r²SCAN+U+rVV10 predicts that V$_3$OF$_{11}$ (#4) has a formation energy per atom of -2.9 eV/atom.
r²SCAN+rVV10 predicts that NdBr2F (R3m) has a formation energy per atom of -3.0 eV/atom.
r²SCAN+rVV10 predicts that C$_7$H$_5$N$_5$ (#11) has a formation energy per atom of 0.1 eV/atom.
r²SCAN+rVV10 predicts that Hg$_2$MgCl$_6$ (#2) has a formation energy per atom of -1.3 eV/atom.
r²SCAN gives V$_2$CrNa$_3$S$_6$ (#12) a formation energy per atom of -1.3 eV/atom.
r²SCAN+rVV10 gives Ge2ICl3 (C2/m) a formation energy per atom of -0.7 eV/atom.
r²SCAN+rVV10 predicts that C26H36NiO4P2 (P-1) has a formation energy per atom of -0.2 eV/atom.
r²SCAN+rVV10 gives Bi$_2$HfCa (#166) a formation energy per atom of -0.6 eV/atom.
r²SCAN predicts that Al$_4$CuIr$_3$La$_2$ (#115) has a formation energy per atom of -0.8 eV/atom.
r²SCAN predicts that GaZn$_4$Ba$_2$ (#11) has a formation energy per atom of -0.3 eV/atom.
r²SCAN predicts that LuSb2O4I (P4/mmm) has a formation energy per atom of -2.0 eV/atom.
r²SCAN predicts that Mn$_5$Dy$_{12}$C$_{15}$ (#189) has a formation energy per atom of -0.5 eV/atom.
r²SCAN+rVV10 gives La$_2$Te (#139) a formation energy per atom of -1.2 eV/atom.
r²SCAN+U predicts that Ba3CuNb2O9 (C2/m) has a formation energy per atom of -3.0 eV/atom.
r²SCAN gives titanium digermanide (#180) a formation energy per atom of -0.4 eV/atom.
r²SCAN gives GaFe$_2$Sc$_2$ (#71) a formation energy per atom of -0.2 eV/atom.
r²SCAN predicts that AlRhLa$_2$ (#38) has a formation energy per atom of -0.6 eV/atom.
r²SCAN gives PtZr$_6$Sb$_2$ (#189) a formation energy per atom of -0.8 eV/atom.
r²SCAN+rVV10 predicts that C$_4$H$_{10}$Cl$_3$N$_2$O$_2$U (#2) has a formation energy per atom of -0.7 eV/atom.
r²SCAN predicts that Pd$_2$SrAs$_2$ (#139) has a formation energy per atom of -0.7 eV/atom.
r²SCAN+rVV10 predicts that KReOBr4 (C2/m) has a formation energy per atom of -1.1 eV/atom.
r²SCAN gives AuNb$_3$Ta$_3$ (#2) a formation energy per atom of 0.0 eV/atom.
r²SCAN predicts that MnMg$_2$CaSe$_4$ (#139) has a formation energy per atom of -1.5 eV/atom.
r²SCAN+rVV10 predicts that Rb3Tl4InI8 (R-3m) has a formation energy per atom of -1.0 eV/atom.
r²SCAN gives Ta$_2$Zr$_4$Ge$_3$C$_3$ (#15) a formation energy per atom of -0.8 eV/atom.
r²SCAN+U predicts that FeOF (Pnma) has a formation energy per atom of -2.1 eV/atom.
r²SCAN gives MgAu2Ga3 (Immm) a formation energy per atom of -0.3 eV/atom.
r²SCAN gives Au$_4$Sr$_3$Ge$_4$ (#71) a formation energy per atom of -0.6 eV/atom.
r²SCAN gives RhCoCr (#63) a formation energy per atom of 0.1 eV/atom.
r²SCAN+rVV10 predicts that C$_{14}$H$_{12}$O$_2$ (#2) has a formation energy per atom of -0.1 eV/atom.
r²SCAN gives Ga$_4$Cu$_2$Hf$_3$ (#12) a formation energy per atom of -0.5 eV/atom.
r²SCAN predicts that Zn$_2$Au$_5$Sr (#71) has a formation energy per atom of -0.4 eV/atom.